Relaxed structures from a DFT study of interstitial O near the interface of SiO2 on the polar faces of 4H-SiC

They can include metastable forms and reference structures, such as a clean host or a free molecule. Learned potentials proposed many of the starting structures, and made any amorphous part.

A periodic cell (C91H8O64Si120, charge -1, net moment 1 μB), relaxed in r2SCAN:
283
Lattice="11.0972 0 0 -0.4268 11.089 0 -0.8096 0.6209 25.9901" pbc="T T T"
C 4.065 4.62 0.413
C 4.94 1.644 0.623
C 7.08 3.859 0.646
C 6.192 6.87 0.605
C 3.163 7.648 0.556
C 10.86 0.112 0.75
C 7.976 1.029 0.719
C 1.897 2.384 0.747
C 0.984 5.302 0.673
C 8.286 9.023 0.676
C 5.309 9.826 0.733
C 2.326 10.566 0.737
C 10.032 3.048 0.767
C 9.193 6.063 0.797
C 0.188 8.291 0.788
Si 5.78 5.109 1.133
Si 2.776 5.864 1.092
Si 3.636 2.913 1.204
Si 6.613 2.178 1.31
Si 7.856 7.317 1.323
Si 4.88 8.069 1.26
Si 1.905 8.82 1.313
Si 7.036 10.313 1.251
Si 4.045 11.047 1.341
Si 1.47 0.665 1.367
Si 0.622 3.587 1.367
Si 8.746 4.31 1.357
Si -0.212 6.58 1.414
Si 9.988 9.498 1.364
Si 9.642 1.365 1.483
C 5.82 5.031 2.971
C 2.684 5.839 3.023
C 4.882 8.123 3.141
C 6.603 2.145 3.208
C 3.627 2.921 3.15
C 8.744 4.352 3.239
C 7.861 7.316 3.217
C 1.91 8.805 3.217
C 10.001 9.521 3.249
C 7.037 10.305 3.177
C 4.035 11.046 3.225
C 1.474 0.671 3.251
C 9.607 1.388 3.322
C 0.626 3.611 3.251
Si 4.475 6.308 3.273
C -0.229 6.577 3.273
Si 6.174 0.429 3.837
Si 3.193 1.196 3.839
Si 5.334 3.418 3.8
Si 2.345 4.159 3.802
Si 7.413 5.575 3.808
Si 1.502 7.062 3.827
Si 6.568 8.567 3.817
Si 3.619 9.304 3.843
Si 0.215 1.901 3.905
Si 8.298 2.636 3.87
Si 10.447 4.846 3.87
Si 9.569 7.8 3.87
Si 0.624 10.025 3.867
Si 8.725 10.75 3.882
O 4.738 5.933 4.843
C 6.168 0.428 5.746
C 5.321 3.404 5.745
C 2.344 4.155 5.738
C 7.413 5.595 5.739
C 1.482 7.078 5.747
C 6.571 8.567 5.736
C 3.182 1.193 5.755
C 0.201 1.906 5.79
C 8.295 2.636 5.763
C 10.431 4.855 5.763
C 9.568 7.811 5.765
C 3.604 9.321 5.759
C 0.618 10.035 5.772
C 8.72 10.759 5.774
C 4.418 6.38 6.146
Si 1.482 0.678 6.395
Si 9.576 1.402 6.379
Si 6.582 2.15 6.374
Si 3.618 2.917 6.378
Si 0.637 3.641 6.376
Si 8.712 4.368 6.367
Si -0.232 6.584 6.364
Si 7.844 7.324 6.355
Si 1.905 8.803 6.385
Si 10.004 9.534 6.391
Si 7.008 10.283 6.387
Si 4.033 11.044 6.381
Si 5.735 5.106 6.467
Si 2.69 5.851 6.494
Si 4.882 8.136 6.461
C 7.851 7.334 8.248
C 1.477 0.678 8.296
C 9.574 1.395 8.262
C 6.583 2.129 8.274
C 3.613 2.898 8.296
C 0.639 3.635 8.269
C 8.728 4.358 8.262
C 5.755 5.087 8.346
C -0.223 6.586 8.257
C 4.883 8.093 8.344
C 1.902 8.803 8.291
C 10.006 9.539 8.287
C 7.009 10.284 8.295
C 4.032 11.032 8.296
C 2.724 5.844 8.372
Si 9.152 6.117 8.838
Si 7.872 0.919 8.921
Si 4.881 1.662 8.947
Si 1.908 2.409 8.929
Si 10.036 3.11 8.857
Si 7.005 3.845 8.889
Si 6.163 6.832 8.927
Si 0.191 8.305 8.909
Si 8.29 9.048 8.909
Si 2.328 10.531 8.922
Si -0.667 11.271 8.91
Si 4.034 4.611 8.958
Si 1.027 5.348 8.955
Si 3.177 7.579 8.957
Si 5.307 9.806 8.959
C 10.047 3.098 10.728
C 6.992 3.839 10.739
C 9.153 6.122 10.697
C 7.876 0.923 10.844
C 1.904 2.415 10.847
C 6.162 6.836 10.827
C 0.187 8.299 10.81
C 8.29 9.048 10.814
C 2.323 10.53 10.82
C -0.671 11.278 10.812
C 4.878 1.657 10.888
C 4.032 4.613 10.866
C 1.033 5.345 10.862
C 3.185 7.577 10.862
C 5.307 9.799 10.862
Si 8.734 4.356 11.135
Si 1.468 0.681 11.424
Si 5.771 5.092 11.422
Si -0.269 6.567 11.426
Si 7.878 7.304 11.416
Si 1.888 8.807 11.442
Si 10.008 9.547 11.413
Si 9.584 1.428 11.466
Si 6.605 2.161 11.48
Si 3.596 2.904 11.523
Si 0.596 3.622 11.48
Si 2.755 5.849 11.484
Si 4.897 8.069 11.493
Si 7.019 10.284 11.464
Si 4.015 11.008 11.501
C 8.742 4.346 12.861
C 1.471 0.682 13.288
C 5.813 5.083 13.308
C -0.292 6.542 13.333
C 7.897 7.277 13.318
C 1.869 8.804 13.32
C 10.01 9.565 13.289
C 6.616 2.176 13.419
C 0.56 3.628 13.437
C 2.776 5.865 13.392
C 4.913 8.061 13.44
C 7.018 10.283 13.356
C 4.011 10.986 13.425
C 9.58 1.457 13.454
C 3.578 2.922 13.49
Si 7.634 5.443 13.833
Si 8.354 2.883 13.913
Si 10.195 4.799 13.888
Si 1.414 7.08 13.925
Si 9.591 7.823 13.88
Si 0.61 10.051 13.91
Si 6.162 0.427 13.989
Si 3.157 1.151 13.987
Si 0.22 1.878 14.015
Si 5.342 3.414 13.993
Si 4.548 6.303 13.954
Si 6.656 8.532 13.993
Si 8.724 10.784 13.955
Si 2.243 4.197 14.064
Si 3.548 9.222 14.057
C 8.718 4.41 15.185
H 1.251 7.158 15.372
O 9.534 7.961 15.514
O 6.039 0.414 15.606
O 2.951 1.03 15.621
O 5.496 3.624 15.63
O 4.776 6.167 15.588
O 6.981 8.573 15.63
O 0.66 10.217 15.559
O 8.728 10.532 15.592
O 0.423 1.665 15.681
O 1.987 4.479 15.681
O 3.313 8.948 15.677
Si 1.524 0.55 16.246
Si 8.479 9.021 16.16
H 8.695 4.45 16.271
Si 5.17 4.915 16.552
H 10.389 1.755 17.093
Si 2.382 5.132 17.117
O 2.425 6.748 17.124
Si 3.066 8.244 17.131
Si 6.207 0.744 17.162
O 7.434 1.783 17.312
O 3.863 4.573 17.443
O 6.259 5.282 17.684
O 8.738 8.972 17.73
O 4.873 1.457 17.758
O 4.532 8.171 17.797
O 1.217 11.507 17.847
O 6.066 10.407 17.893
O 10.001 1.535 17.953
O 2.083 9.106 18.088
O 1.466 4.566 18.323
Si 8.589 2.154 18.381
O 8.701 3.777 18.514
O 8.926 6.483 18.701
Si 5.559 9.064 18.653
Si 8.371 7.989 18.956
Si 1.462 10.325 18.958
O 6.76 8.064 19.066
Si 4.536 2.211 19.157
O 2.971 2.591 19.274
Si 5.867 5.035 19.279
O 5.467 3.48 19.434
Si 8.687 5.076 19.485
Si 1.856 3.689 19.646
O 0.038 10.012 19.64
O 8.137 1.451 19.767
H 4.821 5.933 19.758
O 4.815 9.545 19.988
O 0.505 2.979 20.19
O 7.218 5.224 20.153
O 2.477 10.666 20.194
O 4.944 1.155 20.3
O 9.029 8.582 20.291
O 9.797 4.868 20.63
Si 4.034 10.759 20.691
Si 10.073 9.694 20.819
O 2.412 4.651 20.85
Si 8.647 1.168 21.271
Si -0.532 3.598 21.289
O 9.236 10.993 21.295
O 9.495 2.481 21.714
O 1.017 6.696 21.713
Si 1.633 5.255 22.148
O -0.238 9.035 22.066
O 7.329 0.931 22.193
O 4.513 10.66 22.231
O 0.401 4.216 22.479
Si 0.181 7.636 22.739
Si 5.617 11.52 23.073
O 9.944 6.803 23.176
O 2.533 5.52 23.454
O 5.219 1.567 23.829
O 1.154 7.916 24
O 4.124 3.7 24.147
O 8.82 4.453 24.073
O 5.073 6.01 24.228
O 3.943 8.211 24.205
O 6.696 8.266 24.188
O 2.618 1.602 24.348
O 9.798 2.044 24.296
O 2.382 10.139 24.273
O 8.717 10.389 24.308
O 6.173 10.658 24.299
O 0.005 11.241 24.315
Si 9.566 5.878 24.446
Si 3.686 5.173 24.547
Si 4.072 2.223 24.734
Si 5.336 7.534 24.743
Si 2.447 8.585 24.717
Si 7.331 9.668 24.812
Si 1.505 11.33 24.886
Si 9.642 11.634 24.878
Si 8.818 3.119 25.034
O -0.119 5.654 25.241
O 7.491 2.098 25.305
O 8.528 6.764 25.33
H 0.998 3.016 25.643
H 6.374 4.388 25.551
H 4.475 10.507 25.634
H -0.645 8.866 25.683

A periodic cell (C91H8O64Si120, charge +1, net moment 1 μB), relaxed in r2SCAN:
283
Lattice="11.0972 0 0 -0.4268 11.089 0 -0.8096 0.6209 25.9901" pbc="T T T"
C 4.105 4.591 0.442
C 4.957 1.608 0.625
C 3.193 7.603 0.589
C 7.983 1.016 0.722
C 1.907 2.359 0.742
C 0.997 5.277 0.682
C 6.178 6.839 0.677
C 8.296 9.005 0.69
C 2.339 10.542 0.739
C 10.87 0.091 0.752
C 10.034 3.029 0.769
C 7.064 3.861 0.754
C 9.199 6.043 0.799
C 0.199 8.273 0.784
C 5.324 9.793 0.767
Si 2.804 5.802 1.063
Si 3.655 2.867 1.197
Si 6.619 2.149 1.328
Si 5.768 5.099 1.253
Si 7.87 7.302 1.335
Si 4.897 8.062 1.303
Si 1.917 8.803 1.297
Si 7.053 10.3 1.254
Si 4.056 11.019 1.343
Si 1.477 0.64 1.363
Si 0.625 3.558 1.356
Si 8.762 4.292 1.374
Si -0.209 6.563 1.394
Si 9.998 9.483 1.366
Si 9.653 1.345 1.48
C 2.832 5.761 2.985
C 3.652 2.858 3.134
C 1.485 0.646 3.248
C 6.616 2.128 3.22
C 0.64 3.593 3.245
C 5.768 5.078 3.162
C 7.897 7.302 3.223
C 4.894 8.049 3.199
C 1.921 8.769 3.218
C 7.048 10.294 3.181
C 4.049 11.005 3.23
C 9.619 1.373 3.319
C 8.766 4.342 3.252
C -0.182 6.558 3.28
C 10.013 9.508 3.257
Si 1.589 6.982 3.562
Si 3.201 1.149 3.841
Si 5.335 3.36 3.822
Si 2.376 4.073 3.765
Si 7.466 5.577 3.838
Si 4.502 6.306 3.767
Si 6.604 8.557 3.825
Si 6.183 0.409 3.85
Si 0.224 1.882 3.909
Si 8.317 2.619 3.879
Si 10.472 4.833 3.884
Si 9.594 7.799 3.889
Si 3.618 9.279 3.857
Si 0.623 10.012 3.882
Si 8.733 10.742 3.893
O 1.97 6.634 5.208
C 6.163 0.411 5.747
C 5.328 3.365 5.731
C 2.377 4.055 5.7
C 7.466 5.592 5.736
C 4.53 6.308 5.694
C 6.553 8.572 5.728
C 3.187 1.149 5.75
C 0.191 1.934 5.786
C 8.3 2.635 5.763
C 10.456 4.878 5.772
C 9.496 7.846 5.775
C 3.575 9.286 5.763
C 0.577 10.115 5.78
C 8.705 10.771 5.776
C 1.156 7.393 6.04
Si 2.947 5.668 6.341
Si 1.464 0.724 6.412
Si 9.574 1.407 6.389
Si 6.593 2.129 6.377
Si 3.64 2.844 6.383
Si 0.645 3.648 6.383
Si 8.732 4.358 6.378
Si 5.781 5.083 6.357
Si 7.808 7.34 6.371
Si 4.865 8.059 6.372
Si 9.977 9.563 6.412
Si 7.002 10.28 6.399
Si 4.038 11.019 6.396
Si -0.417 6.602 6.474
Si 1.872 8.997 6.499
C 5.719 5.118 8.239
C 2.724 5.876 8.205
C 7.83 7.344 8.248
C 1.466 0.702 8.302
C 9.566 1.407 8.261
C 6.574 2.134 8.26
C 3.606 2.893 8.281
C 0.634 3.649 8.256
C 8.717 4.369 8.255
C -0.281 6.602 8.318
C 4.865 8.074 8.262
C 9.988 9.557 8.293
C 6.998 10.29 8.29
C 4.022 11.034 8.294
C 1.883 8.866 8.352
Si 7.864 0.928 8.928
Si 1.897 2.425 8.938
Si 10.025 3.121 8.863
Si 6.981 3.862 8.851
Si 4.025 4.618 8.91
Si 1.019 5.367 8.906
Si 9.108 6.123 8.88
Si 6.14 6.843 8.903
Si 3.167 7.6 8.912
Si 0.163 8.333 8.943
Si 8.273 9.06 8.922
Si 5.294 9.797 8.934
Si -0.679 11.289 8.926
Si 4.879 1.664 8.952
Si 2.321 10.575 8.968
C 10.035 3.113 10.722
C 6.967 3.861 10.698
C 9.127 6.132 10.714
C 7.864 0.937 10.837
C 1.891 2.431 10.839
C 4.014 4.632 10.814
C 1.035 5.366 10.816
C 6.143 6.845 10.795
C 3.169 7.583 10.818
C 0.169 8.317 10.819
C 8.276 9.059 10.814
C 5.291 9.799 10.835
C 2.313 10.556 10.838
C -0.683 11.293 10.815
C 4.867 1.668 10.877
Si 8.711 4.364 11.132
Si 1.453 0.7 11.438
Si 5.752 5.108 11.402
Si -0.281 6.579 11.421
Si 7.854 7.316 11.42
Si 1.878 8.821 11.44
Si 9.991 9.564 11.426
Si 9.571 1.443 11.476
Si 6.591 2.177 11.471
Si 3.584 2.919 11.511
Si 0.587 3.643 11.472
Si 2.743 5.864 11.465
Si 4.88 8.075 11.479
Si 7.003 10.294 11.461
Si 4.009 11.018 11.506
C 8.719 4.347 12.853
C 1.458 0.697 13.288
C 5.794 5.093 13.279
C -0.304 6.548 13.318
C 7.878 7.286 13.31
C 1.861 8.813 13.31
C 9.997 9.576 13.29
C 7.003 10.294 13.346
C 6.602 2.189 13.4
C 0.547 3.644 13.423
C 2.765 5.875 13.367
C 4.899 8.069 13.418
C 4.005 10.997 13.42
C 9.567 1.468 13.453
C 3.566 2.938 13.468
Si 7.615 5.451 13.823
Si 8.336 2.891 13.914
Si 10.176 4.808 13.878
Si 4.536 6.312 13.94
Si 1.403 7.088 13.916
Si 9.576 7.831 13.874
Si 0.601 10.063 13.91
Si 6.153 0.441 13.987
Si 3.148 1.165 13.982
Si 0.21 1.892 14.018
Si 5.33 3.426 13.979
Si 6.642 8.542 13.99
Si 8.711 10.793 13.959
Si 2.23 4.212 14.056
Si 3.54 9.231 14.053
C 8.697 4.423 15.177
H 1.248 7.159 15.363
O 9.519 7.963 15.503
O 6.043 0.44 15.599
O 2.947 1.05 15.612
O 5.493 3.635 15.609
O 4.777 6.172 15.567
O 6.969 8.581 15.621
O 0.66 10.233 15.554
O 8.714 10.536 15.589
O 0.421 1.682 15.676
O 1.981 4.494 15.67
O 3.313 8.951 15.665
Si 1.523 0.565 16.247
Si 8.468 9.025 16.161
H 8.676 4.466 16.262
Si 5.171 4.924 16.541
H 10.4 1.769 17.113
Si 2.383 5.139 17.114
O 2.425 6.756 17.11
Si 3.074 8.248 17.127
Si 6.219 0.744 17.163
O 7.441 1.787 17.319
O 3.864 4.577 17.425
O 6.265 5.286 17.667
O 8.744 8.969 17.726
O 1.647 0.428 17.845
O 4.881 1.44 17.77
O 4.544 8.17 17.781
O 6.089 10.398 17.869
O 10.008 1.526 17.963
O 2.096 9.117 18.079
O 1.481 4.573 18.331
Si 8.599 2.155 18.389
O 8.72 3.777 18.518
Si 5.575 9.06 18.636
O 8.947 6.484 18.704
Si 8.384 7.987 18.955
Si 1.474 10.332 18.952
O 6.771 8.06 19.061
Si 4.551 2.21 19.162
O 2.986 2.592 19.276
Si 5.879 5.038 19.266
O 5.483 3.482 19.419
Si 8.7 5.077 19.487
Si 1.874 3.69 19.649
O 0.056 10.01 19.643
H 4.829 5.932 19.743
O 8.15 1.451 19.779
O 4.831 9.553 19.967
O 7.227 5.228 20.144
O 0.521 2.984 20.199
O 2.491 10.673 20.189
O 4.957 1.165 20.32
O 9.041 8.584 20.293
O 9.802 4.868 20.645
Si 4.049 10.759 20.676
Si 10.091 9.691 20.816
O 2.435 4.639 20.868
Si 8.672 1.163 21.274
Si -0.52 3.598 21.292
O 9.263 10.99 21.313
O 9.515 2.476 21.733
O 1.064 6.694 21.744
O -0.22 9.028 22.073
O 7.361 0.909 22.212
Si 1.657 5.239 22.161
O 4.529 10.633 22.222
O 0.41 4.218 22.494
Si 0.204 7.634 22.74
Si 5.637 11.486 23.055
O 9.972 6.793 23.188
O 2.556 5.493 23.488
O 5.239 1.524 23.835
O 1.156 7.906 24.035
O 8.83 4.445 24.087
O 4.157 3.67 24.176
O 3.963 8.163 24.243
O 9.792 2.019 24.311
O 5.119 5.97 24.278
O 6.713 8.219 24.266
O 2.416 10.109 24.311
O 8.732 10.356 24.326
O 6.178 10.62 24.3
O 0.019 11.216 24.323
O 2.632 1.58 24.357
Si 9.598 5.859 24.442
Si 3.723 5.144 24.554
Si 4.097 2.182 24.726
Si 2.467 8.55 24.727
Si 5.348 7.493 24.79
Si 7.34 9.647 24.821
Si 1.52 11.307 24.879
Si 9.652 11.609 24.872
Si 8.814 3.103 25.027
O 7.468 2.114 25.315
O -0.087 5.625 25.254
O 8.576 6.753 25.346
H 1.008 2.989 25.637
H 6.294 4.463 25.649
H -0.641 8.855 25.678
H 4.486 10.432 25.664

A periodic cell (C91H8O64Si120), relaxed in r2SCAN:
283
Lattice="11.0972 0 0 -0.4268 11.089 0 -0.8096 0.6209 25.9901" pbc="T T T"
C 4.066 4.633 0.416
C 4.939 1.649 0.624
C 7.087 3.851 0.642
C 6.174 6.872 0.61
C 3.175 7.636 0.557
C 10.861 0.112 0.749
C 7.979 1.03 0.719
C 1.898 2.384 0.746
C 0.962 5.295 0.654
C 8.286 9.023 0.676
C 5.317 9.851 0.723
C 2.328 10.564 0.736
C 10.03 3.046 0.767
C 9.187 6.064 0.792
C 0.191 8.289 0.784
Si 2.731 5.85 1.046
Si 5.799 5.091 1.109
Si 3.636 2.912 1.206
Si 4.894 8.119 1.22
Si 6.614 2.174 1.312
Si 7.855 7.319 1.321
Si 1.906 8.82 1.313
Si 7.047 10.321 1.251
Si 4.041 11.056 1.341
Si 1.47 0.663 1.366
Si 0.617 3.581 1.365
Si 8.751 4.309 1.357
Si -0.219 6.582 1.407
Si 9.991 9.499 1.361
Si 9.645 1.364 1.484
C 5.792 5.062 2.954
C 2.714 5.845 2.978
C 3.63 2.916 3.149
C 4.883 8.098 3.108
C 1.478 0.672 3.25
C 6.603 2.157 3.21
C 0.629 3.618 3.249
C 8.736 4.354 3.238
C 7.87 7.318 3.214
C 1.912 8.807 3.213
C 10.004 9.52 3.247
C 7.036 10.308 3.178
C 4.042 11.041 3.225
C 9.611 1.389 3.322
C -0.219 6.571 3.268
Si 4.472 6.314 3.358
Si 6.178 0.437 3.846
Si 3.194 1.191 3.847
Si 5.327 3.421 3.804
Si 2.356 4.152 3.798
Si 7.414 5.586 3.809
Si 1.51 7.069 3.82
Si 6.582 8.563 3.814
Si 3.614 9.302 3.84
Si 0.219 1.902 3.912
Si 8.303 2.634 3.878
Si 10.444 4.845 3.877
Si 9.579 7.801 3.876
Si 0.625 10.028 3.87
Si 8.729 10.75 3.889
O 4.685 5.927 4.881
C 6.173 0.428 5.748
C 5.328 3.407 5.748
C 2.35 4.159 5.735
C 7.41 5.593 5.738
C 1.497 7.07 5.74
C 6.572 8.564 5.73
C 3.189 1.19 5.756
C 0.207 1.905 5.792
C 8.3 2.634 5.765
C 10.434 4.853 5.764
C 9.576 7.807 5.765
C 3.615 9.311 5.753
C 0.625 10.032 5.771
C 8.725 10.756 5.775
C 4.431 6.366 6.192
Si 1.487 0.675 6.404
Si 9.582 1.4 6.387
Si 6.588 2.149 6.384
Si 3.623 2.916 6.385
Si 0.64 3.639 6.383
Si 8.716 4.364 6.375
Si -0.224 6.58 6.371
Si 7.85 7.322 6.36
Si 1.912 8.8 6.388
Si 10.01 9.532 6.399
Si 7.013 10.283 6.395
Si 4.04 11.041 6.389
Si 5.753 5.093 6.511
Si 2.693 5.845 6.521
Si 4.891 8.133 6.48
C 7.856 7.331 8.247
C 1.483 0.675 8.298
C 9.58 1.393 8.265
C 6.588 2.127 8.278
C 3.618 2.897 8.297
C 0.644 3.633 8.271
C 8.733 4.356 8.264
C -0.216 6.582 8.258
C 1.909 8.799 8.289
C 10.012 9.536 8.288
C 7.014 10.281 8.296
C 4.038 11.028 8.297
C 5.764 5.081 8.37
C 2.725 5.839 8.388
C 4.89 8.091 8.354
Si 9.158 6.115 8.845
Si 7.878 0.916 8.93
Si 1.913 2.407 8.938
Si 10.042 3.107 8.865
Si 7.015 3.838 8.906
Si 6.171 6.831 8.944
Si 0.197 8.302 8.915
Si 8.296 9.046 8.916
Si 2.334 10.528 8.928
Si -0.661 11.268 8.918
Si 4.886 1.659 8.955
Si 4.037 4.606 8.976
Si 1.029 5.344 8.97
Si 3.181 7.576 8.97
Si 5.313 9.805 8.97
C 10.052 3.095 10.732
C 6.999 3.834 10.75
C 9.159 6.12 10.7
C 7.882 0.92 10.847
C 6.169 6.833 10.835
C 0.193 8.296 10.812
C 8.296 9.045 10.817
C 2.328 10.527 10.822
C -0.666 11.275 10.815
C 4.883 1.655 10.892
C 1.909 2.413 10.85
C 4.038 4.609 10.875
C 1.037 5.341 10.87
C 3.191 7.574 10.868
C 5.313 9.797 10.867
Si 8.741 4.354 11.145
Si 1.473 0.678 11.431
Si 5.778 5.089 11.435
Si -0.265 6.565 11.436
Si 7.884 7.302 11.426
Si 10.014 9.545 11.42
Si 9.589 1.426 11.475
Si 6.611 2.156 11.492
Si 3.601 2.9 11.534
Si 0.601 3.619 11.49
Si 2.759 5.846 11.496
Si 4.903 8.067 11.505
Si 1.893 8.805 11.451
Si 7.025 10.282 11.473
Si 4.02 11.005 11.509
C 8.749 4.345 12.869
C 1.476 0.68 13.291
C 5.819 5.081 13.316
C -0.287 6.54 13.339
C 7.903 7.275 13.325
C 1.875 8.802 13.326
C 10.015 9.562 13.293
C 6.622 2.173 13.426
C 0.566 3.625 13.442
C 2.782 5.862 13.399
C 4.919 8.059 13.447
C 7.024 10.281 13.361
C 4.016 10.983 13.43
C 9.586 1.454 13.457
C 3.584 2.92 13.495
Si 7.641 5.44 13.842
Si 8.36 2.881 13.921
Si 10.201 4.797 13.897
Si 1.419 7.079 13.934
Si 9.596 7.822 13.889
Si 0.615 10.049 13.916
Si 6.167 0.424 13.997
Si 3.162 1.148 13.994
Si 0.226 1.875 14.022
Si 5.348 3.411 14.003
Si 4.554 6.301 13.964
Si 6.663 8.53 14.002
Si 8.73 10.782 13.962
Si 2.248 4.195 14.072
Si 3.553 9.22 14.066
C 8.724 4.408 15.193
H 1.256 7.157 15.38
O 9.54 7.961 15.521
O 6.04 0.409 15.612
O 2.956 1.028 15.626
O 5.501 3.622 15.637
O 4.782 6.164 15.595
O 6.987 8.573 15.636
O 0.665 10.217 15.564
O 8.735 10.531 15.597
O 0.428 1.664 15.684
O 1.991 4.478 15.687
O 3.317 8.944 15.683
Si 8.485 9.022 16.169
Si 1.529 0.549 16.252
H 8.701 4.447 16.278
Si 5.174 4.913 16.561
H 10.396 1.754 17.105
Si 2.386 5.13 17.123
O 2.429 6.746 17.13
Si 3.07 8.242 17.139
Si 6.211 0.742 17.168
O 7.438 1.782 17.312
O 3.866 4.57 17.449
O 6.263 5.281 17.691
O 8.743 8.975 17.738
O 4.878 1.456 17.766
O 4.535 8.172 17.806
O 6.071 10.407 17.902
O 1.221 11.509 17.853
O 10.004 1.532 17.962
O 2.085 9.105 18.092
O 1.469 4.562 18.329
Si 8.592 2.156 18.382
O 8.706 3.778 18.515
O 8.932 6.484 18.703
Si 5.564 9.063 18.661
Si 8.376 7.989 18.96
Si 1.465 10.325 18.961
O 6.765 8.063 19.073
Si 4.543 2.212 19.164
O 2.977 2.589 19.285
Si 5.872 5.036 19.287
O 5.473 3.481 19.444
Si 8.691 5.077 19.485
Si 1.86 3.685 19.649
O 0.042 10.014 19.647
O 8.135 1.457 19.771
H 4.827 5.934 19.767
O 4.825 9.544 20
O 0.512 2.974 20.2
O 7.225 5.224 20.159
O 2.481 10.665 20.199
O 4.95 1.156 20.309
O 9.034 8.579 20.299
O 9.803 4.869 20.631
Si 4.037 10.759 20.691
Si 10.073 9.699 20.819
O 2.412 4.653 20.855
Si 8.649 1.172 21.27
Si -0.53 3.597 21.289
O 9.236 10.995 21.301
O 9.497 2.483 21.724
O 1.016 6.704 21.718
Si 1.627 5.258 22.142
O -0.241 9.045 22.077
O 7.335 0.934 22.201
O 4.506 10.664 22.239
O 0.396 4.223 22.486
Si 0.171 7.642 22.733
Si 5.618 11.522 23.066
O 9.934 6.807 23.172
O 2.527 5.531 23.456
O 5.229 1.57 23.84
O 1.137 7.912 24.013
O 8.8 4.453 24.076
O 4.111 3.7 24.156
O 5.08 6.002 24.239
O 3.939 8.199 24.2
O 6.697 8.26 24.203
O 9.802 2.046 24.3
O 2.383 10.13 24.284
O 8.718 10.389 24.311
O 6.168 10.654 24.298
O 0.005 11.237 24.317
O 2.62 1.596 24.35
Si 9.553 5.877 24.432
Si 3.681 5.178 24.535
Si 4.074 2.22 24.73
Si 5.334 7.531 24.735
Si 2.443 8.574 24.703
Si 7.33 9.671 24.807
Si 1.504 11.327 24.882
Si 9.643 11.635 24.873
Si 8.816 3.117 25.029
O -0.134 5.638 25.233
O 7.491 2.097 25.31
O 8.528 6.767 25.33
H 6.378 4.381 25.547
H 1.001 3.015 25.641
H 4.488 10.534 25.623
H -0.642 8.867 25.678
